| Formula | Space group | Method | Result |
|---|---|---|---|
| Fe8AsS7 | #99 | r²SCAN | V/N 19.7 Å³ per atom |
| OsSb2O6 | #15 | r²SCAN | bulk elastic modulus 99 GPa |